First-principles data

CaCu₄Al₂ (I4/mmm) / DFT-r2SCAN / λ_dip (reflectance) 530 nm / reflectance R(λ_dip) 49 %